DFT results

crystal, space group, case, theory, remark, result
hexagonal La2O3, P-3m1, "C on La's site, net spin 1 μB at charge 0 and 0 μB at charge -1, in a metastable form at charge 0", HSE, it has rearranged away from the named sites; one charge is never the lowest (negative U); one vibration describes it poorly; such values missed their lab check, "electron–phonon coupling strength (Huang–Rhys factor) in charge state 0, from the geometry of charge state -1 56; effective vibrational energy ħΩ of the charge 0 state along the 0/-1 configuration coordinate 31 meV; electron–phonon coupling strength (Huang–Rhys factor) in charge state -1, from the geometry of charge state 0 42; effective vibrational energy ħΩ of the charge -1 state along the 0/-1 configuration coordinate 44 meV"
cubic yttrium sesquioxide, Ia-3, "complex of a fluorine substitutional on oxygen and a nitrogen substitutional on oxygen, charge -1, spin 1/2, about C1 symmetry, nucleus: Y with 5 O at 2.23 to 2.36 Å and 1 F at 2.32 Å, with the most spin", DD-PBE0 on HSE06 geometries, this charge is never the stable one, N↑ − N↓ in the atom's Voronoi cell 0.145 electrons
β-Si3N4(0001) slab capped with 6.0 NH2/nm² and 6.0 NH/nm², -, "etch step (*N)2(*NH)SiF + HF(g) → (*N)2SiF2···*NH2 (HF adding across the Si-N back bond (to *NH); biaxially strained by -4%), 1.38 nm² slab model", r2SCAN+rVV10, this method missed its lab check on barriers; a lower path may exist, E(TS) − E(adsorbed reactants) 1.71 eV
(CH3)3CNH2(ads) → CH3C(CH2)(CH3)NH2(ads) + H(ads) on Me-amd-precovered (2.5 nm⁻²) Rh(111), -, "1.57 nm² cell, Me-amd: N,N'-dimethylacetamidinate", optB88-vdW//rev-vdW-DF2, the same calculation in rev-vdW-DF2 missed its lab check on clean surfaces' barriers; any barrier to entering the layer is left out, saddle-point energy with respect to the gaseous reactant -0.40 eV
H interstitial close to the Ge(001)/HfO2 interface, -, "depth 7.0 Å in Ge at interface 1 (top (001) Ge face against HfO2), bonded to 2 Ge in charge state +1 and to 1 Ge in charge state -1", TASK, one site in one model; the same calculation in HSE06 missed its lab check, thermodynamic transition level ε(+1/-1) relative to the Ge valence band maximum 0.35 eV
interstitial O atom diffusing along the (110) twin boundary of MnP-prototype NiSi, -, -, r²SCAN, not checked against measurements; some host atoms leave their sites in the lowest form, "ΔE_seg (reference: same defect in bulk NiSi, negative = segregation favored) -0.76 eV"
polar orthorhombic ZrO2 (space group Pca2_1) with 3.12% of the cations replaced by Mg and 3.12% by W, -, "zero pressure, single Zr30MgWO64 SQS realization, lowest switching path found with all atoms free to move independently, 32 f.u.", GGA-PBEsol, not checked against measurements, ferroelectric switching barrier 23.4 meV per formula unit
beta-gallium sesquioxide, -, "complex of a silicon substitutional on gallium and a titanium substitutional on gallium, charge +1, at a 4-fold site of Ga and a 6-fold site of Ga, Cs symmetry, atom: the defect's Si, with 4 O as neighbours", r²SCAN, -, maximum eigenvalue of the atom's 3×3 on-site Hessian block (all other atoms frozen) 44.3 eV/Å²; self-force constant along the middle principal axis with the rest of the lattice frozen 41.9 eV/Å²; self-force constant along the softest principal axis with the rest of the lattice frozen 37.5 eV/Å²
"TiN(111), with a full layer of O in the places of the next N, and H on one O in three", -, "surface O atom (bonded to 3 Ti, and to In of the adsorbate; level with the adsorbate-free surface's top heavy atom; one of 2 alike) beside the adsorbed product of the step O-H* + InMe3 → O-InMe2* + CH4, coverage 1.08 per nm²", r2SCAN ΔSCF on r2SCAN+rVV10 geometries, "its lab check passed, but had no case like this; an idealized termination; the product may have lower forms", "binding energy of the O 1s photoemission line (zero at the Fermi level, calibrated using one measured line) 530.56 eV"
bare W(110) surface, -, "C atom (bonded to 2 H, C and I) of intact adsorbed EtI, at a coverage of 0.88/nm²", PBEsol ΔSCF on r2SCAN+rVV10 geometries, "its lab check passed, but had no case like this; at best metastable, as a reacted form is lower", "binding energy of the C 1s photoemission line (zero at the Fermi level, calibrated using one measured line) 284.05 eV"
ordered Ga0.5Al0.5Sb, P-4m2, "silicon substitutional on aluminum, ordered compound, μi set to the pure elements", r2SCAN+rVV10 with HSE06 band edges, not checked against measurements, defect formation enthalpy with the Fermi energy at midgap 1.10 eV; preferred defect charge q with the electron chemical potential at mid-gap 1 e
reaction TiCpCl3(g) + 4 SiH2Cl2(g) → TiSi2(s) + CpH(g) + 2 SiCl2(g) + 7 HCl(g), -, -, optB88-vdW//rev-vdW-DF2, "this method missed its lab check, putting depositions too far uphill", reaction energy (electronic) 9.46 eV; Gibbs free energy change at 200 °C for gaseous reactants and products each at 1 bar 6.08 eV; Gibbs free energy change at 300 °C for gaseous reactants and products each at 1 bar 5.42 eV; Gibbs free energy change at 400 °C for gaseous reactants and products each at 1 bar 4.76 eV
"wet-etch step in which HF and H3O⁺ cleave the Si-O bond of Si(CH2CH2CF3)(OH)2-OSiH3, a cluster representing a low-κ film or a silane monolayer, in aqueous solution", -, "3 extra explicit H2O, [preassociated etchant] = 1 M, associative mechanism", PBE0-D3(BJ)/SMD//B3LYP-D4, "this method missed its lab check; in ωB97M-V/SMD it lies below a neighboring minimum, so is no barrier from that side", ΔG(separated reactants → H-transfer TS3) at 25 °C 52.4 kJ mol⁻¹
corundum (aluminum(III) oxide), -, "complex of a gallium substitutional on aluminum and an oxygen vacancy defect, lowest-energy configuration for each charge state", DD-r2SCAN, the supercell may bias an open shell's anisotropy; not checked against measurements, "algebraically smallest eigenvalue of Pij, the elastic dipole tensor, in the -1 charge state with EF at the valence-band edge (positive if the crystal expands) 4.0 eV; middle of the three eigenvalues of the elastic dipole P, charge state q = -1, Fermi level pinned at the VBM, P > 0 for expansion 7.1 eV; elastic dipole tensor, max. principal value (q = -1, EF at VBM, > 0 for expansion) 19.2 eV"
"monolayer SnGeSeTe in the SnS structure (Ge, Te above, Sn, Se below)", -, relaxed from a polar initial structure, LDA, not checked against measurements, calculated band-gap energy 0.49 eV
Si(100)-(2×1):Cl with Cl–Si–Si–Cl dimers, -, "C atom (in C13H17HfO; bonded to H, 2 C and Hf; one of 8 alike) of reacted Hf(MeCp)2Me(OMe) (split into C13H17ClHfO (with Cl from the slab, with no bond to the surface) and CH3 (on Si)), at a coverage of 0.42/nm²", PBEsol ΔSCF on r2SCAN+rVV10 geometries, "its lab check passed, but had no case like this; other products may be lower", BE(C 1s) relative to E_vac of the surface prior to adsorption (single-line experimental calibration) 289.42 eV
HfZrO4, Pc, "N on O's site next to Ti on Hf's site, polar orthorhombic phase, Hf and Zr in alternate (001) planes, charge +3, on the O site with 2 Hf at 2.04 to 2.13 Å and 1 Zr at 2.17 Å, atom: N with 2 O at 1.45 Å, 1 Ti at 1.98 Å and 1 Hf at 2.35 Å, part of the defect", PBEsol ΔSCF on r2SCAN geometries, such values missed their lab check, N 1s binding energy minus that of nitrogen substituting for oxygen in charge state -1 6.13 eV
monoclinic hafnium(IV) oxide, -, "complex of a strontium substitutional on hafnium and a titanium substitutional on hafnium, charge -2, atom: O with 1 Ti at 1.77 Å, 1 Hf at 2.12 Å and 1 Sr at 2.36 Å, 1.8 Å from the defect", r2SCAN ΔSCF, such values missed their lab check, oxygen 1s core-electron binding energy minus its value at the same site in the defect-free lattice -0.50 eV; O 1s BE shift referenced to the mean over O sites in the pristine host -0.75 eV; initial-state contribution to the O 1s core-level shift relative to the same site in the perfect crystal -0.20 eV; final-state contribution to the O 1s core-level shift relative to the same site in the perfect crystal -0.30 eV
aqueous Si-Br bond hydrolysis in the halogen-etched Si model cluster Si(SiH3)3-Br, -, "model with 2 extra explicit waters, reacting associatively in pure water", ωB97M-V/SMD//B3LYP-D4, this method missed its lab check, "relative electronic energy of the pre-reactive complex (separated reactants set to zero) -28.5 kJ mol⁻¹; electronic energy of the intermediate (IM, adduct) relative to the separated-reactant asymptote -44.5 kJ mol⁻¹; electronic energy of TS2 (Si-Br bond cleavage and H transfer) relative to the separated reactants -35.9 kJ mol⁻¹; electronic energy change from the isolated reactants to the product complex -40.1 kJ mol⁻¹"
polar orthorhombic (Pca21) Hf0.5Zr0.5O2 with Al on 6.25% of the cation sites and W on 3.12% of the cation sites, -, "stress-free, one quasi-random Zr15Hf14Al2WO64 cell, uniform polarization reversal with the polar and spacer layers swapping roles", r²SCAN, not checked against measurements; another path to the same state is lower, ferroelectric switching barrier 27.0 meV per formula unit
amorphous oxide of In and Ga in the atomic ratio 1:5, -, "In atom (bonded to 6 O; 3.46 Å from the defect) at interstitial H (charge -1; as H on metal; nearest metals Ga at 1.5 Å, Ga at 2.2 Å, Ga at 2.6 Å, Ga at 3.2 Å and Ga at 3.3 Å)", r²SCAN, "not checked against measurements; a learned potential made the glass; usually not the lowest form at this charge; without the cell's charged background, about 0.2 eV higher per unit of positive charge; with the core hole its sign may differ", "initial-state In 1s core-level binding energy shift relative to the In average in the defect-free film -0.47 eV; In 1s binding energy shift in the initial-state approximation, relative to the same atom without the defect -0.03 eV"
indium monophosphide, -, "complex of a nitrogen substitutional on phosphorus and an oxygen substitutional on phosphorus, charge 0, spin 1/2, about Cs symmetry, nucleus: In with 1 N at 2.23 Å and 3 P at 2.58 to 2.59 Å, 3.72 Å from the atom with the most spin", HSE, the isotropic part lacks core polarization, A(¹¹⁵In) principal value (smallest in magnitude) 164 MHz; indium-115 hyperfine tensor eigenvalue with the second-largest absolute value 166 MHz; principal ¹¹⁵In hyperfine coupling constant of largest magnitude 190 MHz
amorphous oxide of In and Zn in the atomic ratio 1:1, -, "In atom (bonded to 6 O; 3.23 Å from the defect) at interstitial H (charge -1; as H on metal; nearest metals In at 1.9 Å, In at 2.0 Å, In at 2.6 Å, In at 3.2 Å and In at 3.5 Å)", r²SCAN, "such values missed their lab check, which had only other elements; a learned potential made the glass; usually not the lowest form at this charge", ¹¹⁵In quadrupolar coupling constant C_Q 229 MHz; quadrupolar asymmetry 0.31
α-cristobalite SiO2(101) with 4.9 single silanols per nm², -, "reaction O-H* + Cr(acac)3 → O-Cr(acac)2* + Hacac (first ligand exchange), 1.63 nm² cell", rev-vdW-DF2//r2SCAN+rVV10, not checked against measurements; a structure isn't fully relaxed, "E_ads of the unreacted molecule (negative = bound) -1.29 eV; energy of the separated products relative to the separated reactants 0.14 eV; reaction energy at the most stable site found, from separated reactants to separated products -0.37 eV; ΔE_rxn from the separated reactants to the adsorbed products, prior to desorption -1.07 eV"
gaseous SeH(OSiMe3), -, name: hydrido(trimethylsiloxo)selenium, ωB97M-V//ωB97X-D3(BJ), not checked against measurements, ionization energy without geometry relaxation 8.84 eV; first adiabatic ionization energy 8.24 eV; EA_ad 0.96 eV
4H-carborundum, -, "complex of an arsenic substitutional on silicon and a chlorine substitutional on carbon, hexagonal (h) Si site and quasicubic (k) C site, spin moment 0 μB (q = +2) and 1 μB (q = +1), metastable at q = +1", r²SCAN, -, "mass-weighted atomic displacement between the relaxed +2 and +1 charge states 1.55 amu^½ Å; largest atom displacement on changing charge state, +2/+1 0.26 angstrom"
wurtzite GaN, P63mc, "Mn on Ga's site, charge +1, spin 3/2, about Cs symmetry, nucleus: Ga with 4 N at 1.93 to 2.00 Å, 3.21 Å from the atom with the most spin, mean of 2 alike", r2SCAN on HSE06 geometries, -, ⁶⁹Ga quadrupole coupling constant 15.1 MHz; N↑ − N↓ in the atom's Voronoi cell 0.012 electrons
reaction SiH4* + F* → SiH3* + HF* on Si-terminated tetragonal MoSi2(112) precovered with 9.7 F per nm², -, lateral cell area: 1.24 nm², rev-vdW-DF2, "this method missed its lab check on clean surfaces' barriers; the surface itself rearranges; the layer rearranges into a higher form than its reference, and a lower one may exist; may include a further rebuilding of the surface", "Ea relative to separately adsorbed reactants 2.34 eV; Ea,rev (from separately adsorbed products) 1.63 eV; ETS(covered) − ETS(clean), both relative to the gas phase 1.22 eV"
added Co atom in a-MgSiO3, -, mean over the most stable site of each cell, r2SCAN+rVV10 on r2SCAN geometries, not checked against measurements; a learned potential made the glass; inside a band, charge-state transition level (3+/2+) referenced to the VBM -0.08 eV
bare Si0.5Ge0.5(100) in the p(2×2) buckled-dimer reconstruction, -, "C atom (bonded to 3 H and Si; one of 6 alike) of intact adsorbed SiMe3(NHSiMe3), at a coverage of 0.82/nm²", r2SCAN on r2SCAN+rVV10 geometries, one random arrangement of the alloy, "C Bader charge (ground state) -0.74 e; Bader charge on core-ionised C, counting the hole's positive charge -1.42 e; core-hole-induced increase in the adsorbate's Bader electron count (overestimates CT) 0.15; peak-to-peak variation of the initial-state carbon 1s shift among like atoms 0.43 eV"
aqueous-phase scission of the silicon–oxygen bond in Si(OH)3-OSi(OSiH3)3 (a molecular model for SiO2) by the HF2⁻ ion, -, "1 M etchant, 3 more waters treated explicitly, associative channel", r2SCAN-D4/SMD//B3LYP-D4, this method missed its lab check; the change with temperature is unreliable, log10 of the per-bond transition state theory rate in s⁻¹ at 80 °C in 1 M etchant 5.1
Sc diffusion along the coincidence interface of Ru(0001) with Ti-terminated TiN(111), -, "matched at 16:13 surface cells, rotated by 13.9°, TiN strained by 0.3% and 0.3%", RPBE, the same calculation in r2SCAN missed its lab check; an idealized interface, sum of migration energy along [2-1-10] and any defect formation energy 3.71 eV; sum of migration energy along [01-10] and any defect formation energy 3.71 eV; activation energy in the easiest direction minus the bulk value -0.75 eV; difference between grain-boundary and bulk activation energies plus segregation energy (lowest-barrier direction) -1.06 eV